Calculated properties

We ran HSE06 on r2SCAN geometries on an O atom (bonded to 3 In and 1 Ga; to 2 In and 1 Ga without the defect; 3.07 Å from the defect) at an O vacancy (charge 0; the missing O was bonded to 4 In; nearest metals In at 1.8 Å, In at 2.0 Å, In at 2.4 Å, In at 2.7 Å and In at 3.6 Å) in amorphous In-Ga-Zn-O (In:Ga:Zn = 4:1:1) (remark: such values missed their lab check; a learned potential made the glass; it may ionize in a larger cell) and found that its ¹⁷O quadrupolar coupling constant C_Q is 4.24 MHz.
When the reaction Ir(MeCp)* → Ir(cyclo[C(CH2)CHCHCHCH])* + H* on Ir(100) is calculated with harmonic transition-state theory on RPBE//rev-vdW-DF2 (remark: the barrier may be too low, as DFT didn't follow the whole path), the lg(k_fwd/s⁻¹) at 200 °C is -0.9, the lg(k_fwd/s⁻¹) at 300 °C is 1.2 and the lg(k_fwd/s⁻¹) at 400 °C is 2.7.
When AsH3 on fluorinated anatase-phase TiO2(101) with terminal and bridging F densities of 5.2 and 5.2 nm⁻² (coverage 0.86 per nm², intact) is calculated with ωB97M-V//r2SCAN+rVV10 (remark: not checked against measurements), the adsorption energy, defined as E(adsorbate/surface) − E(surface) − E(free adsorbate) is -0.23 eV.
When SiHCl3* → SiHCl2* + Cl* on a NiSi(111) slab (Ni/Si-terminated) with a preadsorbed Cp coverage of 1.9 nm⁻² (1.54 nm² cell) is calculated with harmonic transition-state theory on rev-vdW-DF2 (remark: this method missed its lab check on clean surfaces' barriers; the surface itself rearranges; the layer rearranges into a higher form than its reference, and a lower one may exist; a lower path, on which other bonds change too, may exist; the saddle is mainly another motion than the bond's breaking), the lg(k_fwd/s⁻¹) at 200 °C is 1.4, the lg(k_fwd/s⁻¹) at 300 °C is 3.2, the lg(k_fwd/s⁻¹) at 400 °C is 4.5, the log10 kb (s⁻¹ per site, unit coverages) at 300 °C is -10.5 and the log10(sr) at 300 °C, with sr the reactive sticking coefficient without blocking by the layer is -8.6.
When the band of the N-H stretch of weakly hydrogen-bonded NH bonded to two Si (one mode per cell) at the reacting site after the step N-H* + HfCl4 → N-HfCl3* + HCl on β-Si3N4(0001) with 6.0 NH2/nm² and 6.0 NH/nm² (1.5 nm² cell) is calculated with rev-vdW-DF2 (remark: such values missed their lab check in r2SCAN+rVV10; the product may have lower forms), the harmonic frequency is 3389 cm-1.
We ran r²SCAN on Au(Zn) in ordered ZnSe0.25S0.75 [P-43m] (an ordered alloy) and found that its d_min(Au–S), q = 0 is 2.43 Å, its distance of the Au atom from the lattice site, charge 0 is 0.15 Å, its d_min(Au–S), q = -1 is 2.44 Å and its distance of the Au atom from the lattice site, charge -1 is 0.33 Å.
We ran r2SCAN with HSE06 band edges on Zn(Pb) in antiferroelectric PZO (on the 4g site with 4 O neighbours at a mean 2.50 Å) (remark: may be too deep; the host's gap is unsure) and found that its transition level ε(0/2−) measured from the VBM is 3.24 eV and its transition level ε(0/2−) measured down from the CBM is 0.62 eV.
When a gain peak (mostly the rock of CH3 bonded to N; the 2nd highest in wavenumber of 3 such) in the infrared difference spectrum (after less before, reacting groups only, field normal to the surface, 20 cm-1 line width) of the step SiMe3(NMe2) → SiMe3* + NMe2* on bare monoclinic ZrO2 (-111) slab (1.3 nm² cell) is calculated with r2SCAN+rVV10 (remark: not checked against measurements; the product may have lower forms), the infrared intensity per cell of a single line as high as the gain peak is 4.1 km/mol.
When the V(O)–V(O) pair in baddeleyite-type hafnia (on the O site with 4 Hf neighbours at a mean 2.20 Å and the O site with 4 Hf neighbours at a mean 2.20 Å, net spin 1 μB at charge -1 and 0 μB at charge -2) is calculated with HSE06 + one-dimensional multiphonon theory (remark: the spin is unsure; other routes probably dominate; such values missed their lab check badly, and real capture can be far faster), the direct multiphonon electron capture cross-section at 300 K, charge state -1 is 8.5e-20 cm², the direct multiphonon electron capture cross-section at 150 K, charge state -1 is 2.4e-20 cm², the direct multiphonon electron capture cross-section at 450 K, charge state -1 is 1.4e-19 cm², the nonradiative electron capture coefficient at 300 K, direct multiphonon emission, for a center initially in charge state -1 is 8e-13 cm³/s and the apparent activation energy for thermally activated electron capture, from σn(T) near 300 K, capture at charge -1 is 0.04 eV.
When an O atom (neighbours Ga at 1.89 Å (which has 4 O), Zn at 1.96 Å (4 O), Zn at 2.08 Å (5 O), Zn at 2.23 Å (4 O)) in a-Ga-Zn-O (cation ratio Ga:Zn = 1:5) (defect-free, quenched sample 3, 1 eV broadening, energy scale calibrated to ZnO's measured peak) is calculated with LAK with a full core hole on r2SCAN geometries (remark: not checked against measurements; a learned potential made the glass), the X-ray absorption cross-section σ at O K-edge peak 1 of 2 is 1.29 Mb and the oxygen K-edge photoabsorption cross section at peak 2 of 2 is 0.42 Mb.
When a C atom (bonded to 3 H and N; C-N 1.47 Å; one of 4 alike) of intact adsorbed Sn(NMe2)4 on bare, unpassivated (001) surface of the C54 polymorph of TiSi2 (coverage 0.64 per nm²) is calculated with r2SCAN on r2SCAN+rVV10 geometries (remark: the thin slab distorts; the surface is metastable, as it has a lower form; partly dissociated, with a bond stretched by over 18%; at best metastable, as a reacted form is lower), the Bader charge on C in the ground state is 0.32 e, the C Bader charge (core-hole state, incl. hole charge) is -0.80 e, the adsorbate Bader electron gain in the core-hole state (overstates charge transfer) is 0.50 and the max–min spread in initial-state C 1s chemical shifts among like atoms is 0.08 eV.
When the surface reaction CH3C(O)CHCCCH_ads → CH2C(O)CHCCCH_ads + H_ads on single-crystal Rh(100) is calculated with rev-vdW-DF2, the breaking C-H bond distance at the TS is 1.46 Å, the magnitude of the imaginary frequency at the transition state in the rigid-slab approximation is 719 cm-1, the Bader charge on the adsorbate in the transition state (net) is -0.79 e and the ΔZPE‡ (forward) is -0.14 eV.